According to transition-state theory on rev-vdW-DF2//r²SCAN+rVV10 (no better than guessing on published processes), the initial uptake of bis(ethylcyclopentadienyl)ruthenium after the inhibitor (dimethylamino)trimethylsilane (100 Pa; a layer with a one-molecule gap in each cell wherever it stays, which leaves bare Al2O3 with none) on bare Ru(0001) versus bare amorphous Al2O3 (precursor gas at 10 Pa) (remark: this method missed its lab check on sticking probabilities; first steps on ideal surfaces, not a film's selectivity; one patch of a glass that a learned potential made; the limits are for a further step that takes 1 s or no time; this approach missed its lab check on selectivity; uptake on Ru(0001) may be too high; uptake on bare Al2O3 may be too high) has a lower limit of log10 of the uptake rate on Ru(0001) over that on bare Al2O3 (150 °C) of 0.0, a lower limit of log10 of the uptake rate on Ru(0001) over that on bare Al2O3 (250 °C) of 12.1, a lower limit of log10 of the uptake rate on Ru(0001) over that on bare Al2O3 (350 °C) of 10.9, a upper limit of log10 of the uptake rate on Ru(0001) over that on bare Al2O3 (150 °C) of 21.8, a upper limit of log10 of the uptake rate on Ru(0001) over that on bare Al2O3 (250 °C) of 21.0 and a upper limit of log10 of the uptake rate on Ru(0001) over that on bare Al2O3 (350 °C) of 20.5.